HSE06 predicts that a neutral vacancy on the yttrium sublattice (site 2 of 3) in Sc₃Y₅Sb₈ (R3̄m, #166) (32-atom cell, from the pure elements) (remark: doubtful: it includes the strain energy of another functional's geometry) has a ΔEf of 5.4 eV.